First-principles data

monoclinic PaRb$_{5}$Se$_{5}$ (C2/m, #12) by r2SCAN+rVV10 => computed direct band gap with SOC 1.50 eV
orthorhombic HgCsTe (Immm, #71) by r2SCAN+rVV10 => computed direct band gap with SOC 0.70 eV
monoclinic BiAc$_{2}$Rb$_{3}$Se$_{6}$ (C2/m, #12) by r2SCAN+rVV10 => computed direct band gap with SOC 2.41 eV
monoclinic Ra$_{2}$UO$_{10}$P$_{2}$ (C2/m, #12) by r2SCAN => computed direct band gap with SOC 2.36 eV
CaCuTeF (P4/nmm) by r2SCAN => computed direct band gap with SOC 2.09 eV
monoclinic In$_{2}$PbI$_{2}$Br$_{2}$ (C2/m, #12) by r2SCAN+rVV10 => computed direct band gap with SOC 1.48 eV
orthorhombic ZrCuTlSe$_{3}$ (Cmcm, #63) by r2SCAN => computed direct band gap with SOC 0.54 eV
orthorhombic Bi$_{3}$KO$_{4}$Cl$_{2}$ (Amm2, #38) by r2SCAN => computed direct band gap with SOC 2.78 eV
Cs2YbIBrCl2 (I4mm) by r2SCAN+rVV10 => computed direct band gap with SOC 0.52 eV
orthorhombic PbBaNa$_{2}$Sb$_{2}$ (Pmc2$_{1}$, #26) by r2SCAN+rVV10 => computed direct band gap with SOC 0.66 eV
monoclinic WTlKSe$_{4}$ (P2$_{1}$/m, #11) by r2SCAN+rVV10 => computed direct band gap with SOC 1.64 eV
Ba2PbTe3 (Immm) by r2SCAN+rVV10 => computed direct band gap with SOC 1.64 eV
rhombohedral HfHgS$_{2}$ (R3m, #160) by r2SCAN+rVV10 => computed direct band gap with SOC 0.57 eV
tetragonal KIF (I4/mmm, #139) by r2SCAN+rVV10 => computed direct band gap with SOC 1.21 eV
rhombohedral barium hafnium sulfide (BaHfS$_{3}$) (R$\bar{3}$, #148) by r2SCAN+rVV10 => computed direct band gap with SOC 2.90 eV
BeAl2Po4 (I-4) by r2SCAN+rVV10 => computed direct band gap with SOC 0.61 eV
CsPaOBr4 (C2/m) by r2SCAN+rVV10 => computed direct band gap with SOC 2.39 eV
tetragonal PbRb$_{2}$I$_{2}$Br$_{2}$ (I4/mmm, #139) by r2SCAN+rVV10 => computed direct band gap with SOC 1.49 eV
monoclinic Sn$_{2}$O(C$_{4}$O$_{4}$)·H$_{2}$O (C2/m, #12) by r2SCAN+rVV10 => computed direct band gap with SOC 2.39 eV
triclinic C$_{11}$H$_{8}$IN$_{3}$O (P$\bar{1}$, #2) by r2SCAN+rVV10 => computed direct band gap with SOC 2.22 eV
triclinic PbKHF$_{6}$ (P1, #1) by r2SCAN => computed direct band gap with SOC 3.96 eV
monoclinic Al(OH)$_{2}$I·2H$_{2}$O (C2/c, #15) by r2SCAN+rVV10 => computed direct band gap with SOC 4.62 eV
monoclinic SnPbTlBr$_{5}$ (C2/c, #15) by r2SCAN+rVV10 => computed direct band gap with SOC 2.30 eV
monoclinic PbLi$_{2}$GeSe$_{4}$ (Cm, #8) by r2SCAN => computed direct band gap with SOC 1.50 eV